First-principles data

According to LDA, polar Pca2₁ ZrO₂ with cation-site fractions of 3.12% Ba and 3.12% Mo (0 GPa, Zr₃₀BaMoO₆₄ quasirandom supercell, single configuration, single domain, 1-axis on the long axis, 3-axis on the polarization vector as defined from cubic fluorite) (remark: not checked against measurements) has a clamped-film piezoelectric coefficient d33,f along c of -6.64 pm/V. At the HSE06+rVV10 on r²SCAN+rVV10 geometries level, Sr/GaSe monolayer with one upper-face Se monovacancy (one Sr atom, no substrate) (remark: not checked against measurements; from below, a trap on the path costs more to leave) shows an E_b(top→bottom) through the sheet, referenced to the landing site of 1.53 eV and a crossing barrier from the lower face to the upper face, with the landed adatom as initial state of 1.25 eV. According to ωB97M-V/SMD//B3LYP-D4 with no outer waters, the aqueous conversion of [ReO3(C6H5O2)(H2O)] (distorted octahedral, singlet, ligand bound by 1 phenolic O and 1 phenolic OH, protonated at coordinated phenolic O) to [ReO3(C6H5O2)] (trigonal bipyramidal, singlet, ligand bound by 1 phenolic O and 1 phenolic OH, protonated at coordinated phenolic O) (balanced by liquid water; ligand, in any protonation state: catecholate) (remark: not checked against measurements) has a standard Gibbs energy change at 25 °C of -7.3 kJ/mol. According to r²SCAN+rVV10, HNMe2 adsorbed on bare Si(111), with adatoms and rest atoms (2×2) (non-dissociative adsorption, θ = 0.65 nm⁻²) (remark: this method missed its lab check) has a binding energy to the surface (negative if bound) of -1.36 eV. According to r²SCAN+rVV10, the RhAl(110)/w-AlN(0001)/RhAl(110) heterostructure under short-circuit boundary conditions (8 cation planes thick, CsCl-type RhAl strained to fit the film, abrupt single-domain model, polarized from bottom to top, with one N moved from the film's outermost layer into the electrode at the top interface, one per 83 Å², neutral cell) (remark: not checked against measurements; the electrode is strained by up to 6.4%) has a distance from the removed atom's site to the nearest rhodium after ionic relaxation of 2.69 Å, a distance from the removed atom's site to the nearest nitrogen after ionic relaxation of 2.97 Å, a distance from the removed atom's site to the nearest aluminum after ionic relaxation of 1.74 Å, an equilibrium distance from the moved N to the nearest Rh of 2.07 Å and an equilibrium distance from the moved N to the nearest Al of 1.88 Å. According to r²SCAN on HSE06 geometries, the Ca–F complex (Ca_Zr–F_O) in monoclinic ZrO₂ (charge 0, spin 1/2, on the O site with 3 Zr at a mean 2.09 Å, about C1 symmetry, nucleus: Zr with 7 O at 2.05 to 2.27 Å, 3.24 Å from the atom with the most spin) (remark: this charge is never the stable one; the isotropic part lacks core polarization; in a test radical the isotropic part was over 25% off the all-electron value) has a ⁹¹Zr anisotropic hyperfine coupling constant b (A∥ = a + 2b) of 0.16 MHz. At the DD-r²SCAN + one-dimensional multiphonon theory with HSE06 coupling level, the Mg–P complex (Mg_Si–P_C) in 4H-SiC (on the quasi-cubic site of C and the quasi-cubic site of Si, net spin 1 μB at charge 0 and 0 μB at charge -1) (remark: from an extrapolated curve; such values missed their lab check badly, and real capture can be far faster) shows a direct NMP hole capture cross section, 300 K, charge state -1 of 3.5e-15 cm². According to HSE, near-interfacial O_i defect in an a-HfO₂/a-InGaZnO₄ stack (interface 1, 3.8 Å deep in a-HfO₂, charge +2 bonded to 3 Hf, charge -2 bonded to 1 Ga + 2 Hf + 1 In) (remark: one site in one model; the defect moves or rebonds away from this site) has an integrated spin density in charge state +2 of 0.00 μB, a d_min of the O atom (bond to Hf, q = +2) of 2.023 Å and an intrinsic atomic orbital charge, O atom, q = +2 of -0.79 e. According to ωB97M-V/C-PCM//B3LYP-D4, the HF₂⁻ etching of the Si-H bond of the Si(CH₃)₃-H cluster (model for H-rich SiC or SiCO) in water (3 additional explicit water molecules, 1 M etchant, direct pathway without adduct formation) (remark: this method missed its lab check) has a complexation free energy at 25 °C (reactant complex minus separated reactants) of 35.4 kJ/mol, an activation free energy ΔG‡ for Si–H scission with Si–F bond formation and H transfer at 25 °C (referenced to infinitely separated reactants) of 102.4 kJ/mol and a ΔG of the product complex vs. separated reactants (25 °C) of -43.6 kJ/mol. According to ωB97X-D3(BJ), the gas-phase oxidative addition IrCp(CO) + Cl2 → IrCpCl2(CO) has a Hirshfeld atomic charge q(Ir) in the product of 0.22 e. According to LAK with a full core hole on r²SCAN geometries, an O atom (neighbours Ga at 1.85 Å (which has 4 O), Zn at 1.91 Å (4 O), Zn at 1.98 Å (3 O); 2.44 Å from the defect) at an O vacancy (charge 0; the missing O was bonded to 1 Ga and 3 Zn; nearest metals Zn at 1.3 Å, Zn at 1.6 Å, Zn at 1.8 Å, Ga at 2.3 Å and Zn at 3.3 Å) in amorphous Ga-Zn mixed oxide with a molar Ga-to-Zn ratio of 1:5 (remark: such values missed their lab check; a learned potential made the glass) has a defect-induced shift of the same atom's O K-edge onset of -0.32 eV and a shift in the center of gravity of the O K-edge absorption relative to the same atom without the defect of 0.06 eV. At the PBE0-D3(BJ)/SMD//B3LYP-D4 level, the reaction of SiH(SiH₃)F-SiH₃ with H₂O₂/HF in water (Si-Si bond oxidation, silicon cluster model) (3 extra waters included explicitly, relative to the preassociated etchant at 1 M, multistep oxidation path) (remark: this method missed its lab check) shows a Gibbs free energy barrier at 25 °C (largest rise from the reactants or any preceding minimum) of 73.8 kJ/mol and a log₁₀(k_TST/s⁻¹) per bond (25 °C, [preassociated etchant] = 1 M) of -0.1. At the r²SCAN level, S diffusion along the Σ3 (112)[1-10] symmetric tilt grain boundary in fcc Ir (remark: this method missed its lab check) shows an energy of S in the substitutional position above its ground-state configuration there of 0.00 eV, an excess energy of the S_Ir–V_Ir defect complex over the most favorable S state there of 0.62 eV and a ΔE of the S interstitial or interstitialcy vs. the most stable S configuration there of 0.71 eV. According to HSE06 ΔSCF on r²SCAN+rVV10 geometries, a surface O atom (bonded to H and Ti, and to Al of the adsorbate; donating an H bond to O; 0.1 Å below the adsorbate-free surface's top heavy atom) beside the adsorbed product of the step O-H* + AlMe3 → O-AlMe2* + CH4 on OH-terminated anatase TiO₂(001) (4.7 terminal OH nm⁻²) (coverage 0.78 × 10¹⁴ cm⁻²) (remark: its lab check passed, but had no case like this; the real surface's full reconstruction is left out; the product may have lower forms) has an O 1s core-level binding energy (CLBE, from the surface's pre-adsorption vacuum level, aligned to one measured peak) of 537.11 eV and a binding energy offset of the oxygen 1s photoemission peak from the substrate's own peak of 1.36 eV. According to r²SCAN, cubic ZrN (Fm3̄m) (pulled along [111] under a steady isostatic pressure of 8 GPa, otherwise free to deform, stress and strain zeroed after pressurization) has an ε_trans along [11̄0] at ε_axial = +15% of -3.5 %, an ε_trans along [11̄0] at ε_axial = +17.5% of -3.8 % and an ε_trans along [11̄0] at ε_axial = +20% of -4.1 %. According to DD-r²SCAN, a missing S atom (v_S) in zinc-blende ZnS (F4̄3m) (M_tot = 0 μ_B at q = 0, M_tot = 1 μ_B at q = -1) has an acceptor level (0/−) above E_v of 3.28 eV and an acceptor level (0/−) below E_c of 0.65 eV. According to rev-vdW-DF2, the band of the in-plane vibration of H bonded to three Ru (the higher in wavenumber of 2 such; one mode per cell) at the reacting site after the step RuCp2 → C10H9Ru* + H* (RuCp2 dissociates at a C-H bond of a ring) on Ru(0001) + 1/4 ML O (hcp hollows, 2×2) (A_cell = 1.0 nm²) (remark: not checked against measurements; the product may have lower forms) has an IR intensity per cell from the dynamic dipole normal to the surface of 0.1 km/mol. According to r²SCAN, Ta interstitial in hydrogenated amorphous silicon nitride (a-SiN:H, 20 at.% H) (charge state +1, E_F at midgap, averaged over the lowest-energy site of each cell) (remark: not checked against measurements; the glass is a bond-switching model; the glass settled further in some cells) has an E_sol (ref. bulk Ta) of 1.72 eV and an insertion energy relative to an isolated Ta atom of -6.20 eV. According to r²SCAN on HSE06 geometries, Au on Ga's site in wurtzite GaN (P63mc) (charge -1, spin 1/2, about C3v symmetry, nucleus: Ga with 4 N at 1.95 to 1.96 Å, 5.19 Å from the atom with the most spin) has a C_Q(⁶⁹Ga) of 4.62 MHz and a Voronoi spin population of the atom of 0.000 electrons. According to rev-vdW-DF2 on r²SCAN+rVV10 geometries, the reaction Si-C + HBr → Si-Br + H-C of one molecule with one Si-C bond in hydrogenated amorphous silicon carbide (SiC:H) with 42% H (modelled as Si40C44H60) (at one 1.9 Å bond picked for a low transition state, with the attacked Si bonded to 4 C, and the leaving C to 4 Si at angles of 84°, 104° and 136° to the bond) (remark: not checked against measurements; the glass is a bond-switching model; the molecule is no longer intact at the start) has a relative energy ΔE of the reactant complex (free gas + empty glass = 0) of -0.01 eV. According to HSE06-D3(BJ)//r²SCAN+rVV10, the etch step (*O)3Si(OH) + HF(g) + H2O(g) → (*O)2SiF(OH) + *OH + H2O(g) (HF breaking the Si-O back bond, with H2O as the proton's relay) on amorphous SiO₂ bearing 2.1 trimethylsiloxy groups and 2.1 OH groups per nm² (initial d(Si-O) = 1.60, 1.61, 1.62, 1.65 Å at the reacting Si, 1.61 Å bond broken, cell area 1.45 nm²) (remark: r2SCAN+rVV10 missed its lab check on barriers; a higher saddle may lie on the way; a lower path may exist; one patch of a glass that a learned potential made; one site of one small amorphous model; the product is barely a minimum) has an E_a,rev (from adsorbed products) of 0.04 eV. According to LDA, wurtzite GaN with P on 4.17% of the anion sites (stress-free, Ga48P2N46 cell, uniform polarization reversal through the layered hexagonal structure) (remark: the same calculation in r2SCAN+rVV10 missed its lab check; real films switch at far lower fields) has an intrinsic coercive field for forward switching, from the steepest slope of the energy path of 39.9 MV/cm and an E_c (intrinsic, max. path slope, backward) of 39.8 MV/cm. According to r²SCAN, an O atom (bonded to 2 Ga; 3.36 Å from the defect) at an O vacancy (charge +2; the missing O was bonded to 3 Ga; nearest metals Ga at 2.3 Å, Ga at 2.3 Å, Ga at 2.5 Å, Ga at 3.1 Å and Ga at 3.1 Å) in non-crystalline Ga₂O₃ (remark: not checked against measurements; a learned potential made the glass; without the cell's charged background, about 0.2 eV higher per unit of positive charge; with the core hole its sign may differ) has an O 1s XPS binding energy shift (initial-state approximation) referenced to the mean of all O sites in the defect-free film of -0.61 eV and an initial-state O 1s core-level shift (CLS) from the same atom's binding energy in the pristine structure of 0.47 eV. At the HSE level, La on Hf's site next to Lu on Hf's site in monoclinic HfO2 (P21/c) (charge -1, spin 1/2, about C1 symmetry, nucleus: O with 1 O at 2.13 Å, 3 Hf at 2.19 to 2.21 Å and 1 Lu at 2.47 Å, 2.13 Å from the atom with the most spin) (remark: this charge is never the stable one) shows a site-projected net spin of p character (PAW sphere) of 0.340 electrons.